Formula	Space group	System	Method	Remark	Harmonic tellurium–germanium stretch constant for the 4 closest germanium atoms [eV/Å²]
diamond-cubic Ge	Fd-3m, no. 227	Te at a substitutional site, charge state +2	DFT-PBEsol	from a small supercell, whose images affect the defect strongly; the host's gap nearly or wholly closes in this functional	3.7